{"compound": "SrCa₃S₄", "space_group": "#65", "method": "HSE06", "theoretical E_g [eV]": 3.4}